[r²SCAN] AcInSe2 (No. 166): εs = 28.6
[r²SCAN] FrBe2BO3F2 (No. 155), ε_biax = -2% in the (0001) plane: εs = 5.0